DFT results

[HSE] rhombohedral perovskite LaAlO3, F substitutional on O neighboring the Al vacancy (F_O–V_Al) (remark: the host may rearrange around F_O–v_Al(+2)): total spin moment for q = +2 = 2 μ_B
[HSE] wurtzite AlN (space group P63mc), C on N's site next to Ge on Al's site: total spin moment for q = +1 = 1 μ_B, total spin moment for q = 0 = 0 μ_B, total spin moment for q = -2 = 0 μ_B
[HSE] β-Ga2O3, Li substitutional on Ga neighboring the O vacancy (Li_Ga–V_O): total spin moment for q = +2 = 2 μ_B, total spin moment for q = +1 = 1 μ_B, total spin moment for q = 0 = 0 μ_B, total spin moment for q = -2 = 0 μ_B
[HSE] anatase TiO2 (space group I4_1/amd, No. 141), N substitutional on O neighboring the O vacancy (N_O–V_O) (remark: N_O–v_O(+7) may not be converged; a level of N_O–v_O may be missing): total spin moment for q = +7 = 0 μ_B
[HSE] bromellite (BeO), Be vacancy neighboring an interstitial H atom (V_Be–H_i): total spin moment for q = +1 = 2 μ_B, total spin moment for q = 0 = 1 μ_B, total spin moment for q = -1 = 0 μ_B, total spin moment for q = -3 = 0 μ_B
[HSE] HfZrO4 (space group Pc, No. 7), O self-interstitial (O_i), compositionally ordered alloy (remark: the host may rearrange around O_i(+2)): total spin moment for q = +2 = 0 μ_B
[HSE] alpha-Ge, N–vacancy pair (N_Ge–V_Ge) (remark: another spin is within 0.1 eV): total spin moment for q = -1 = 0 μ_B
[HSE] corundum (Al2O3), Ca substitutional on Al neighboring a Ti substitutional on Al (Ca_Al–Ti_Al): total spin moment for q = +2 = 2 μ_B, total spin moment for q = +1 = 1 μ_B, total spin moment for q = 0 = 0 μ_B, total spin moment for q = -1 = 1 μ_B, total spin moment for q = -2 = 2 μ_B
[HSE] monoclinic HfO2 (space group P21/c), N on O's site next to Sc on Hf's site (remark: another spin is within 0.1 eV): total spin moment for q = +2 = 0 μ_B
[HSE] 4H-SiC, C self-interstitial neighboring an interstitial F atom (C_i–F_i) (remark: the host may rearrange around C_i–F_i(0)): total spin moment for q = 0 = 1 μ_B
[HSE] diamond cubic Si (space group Fd-3m), Ga on Si's site next to P on Si's site: total spin moment for q = 0 = 0 μ_B
[HSE] Si2N2O (space group Cmc2_1, No. 36), oxygen–silicon divacancy (V_O–V_Si) (remark: another spin is within 0.1 eV): total spin moment for q = 0 = 2 μ_B